Crystal; Space group; System; Theory; Remark; Spin density integrated over the atom's Voronoi cell [electrons]
monoclinic HfO2; P21/c; Ca on Hf's site next to Zr on Hf's site, charge -1, spin 1/2, about C1 symmetry, nucleus: Hf with 7 O at 2.03 to 2.27 Å, 3.99 Å from the atom with the most spin; r²SCAN on HSE06 geometries; this charge is never the stable one; 0.006